La3RhSe2 (I4/mmm, #139)
functional: r2SCAN+rVV10
interband ε2 (0.5 eV): 22
interband ε2 (0.75 eV): 13
interband ε2 (1 eV): 7.6
interband ε2 (1.25 eV): 2.9
interband ε2 (1.5 eV): 5.4
interband ε2 (2 eV): 4.4

Al2CCoTi3 (Fd-3m, #227)
functional: DFT-r2SCAN
interband ε2 (3 eV): 14
interband ε2 (5 eV): 8.5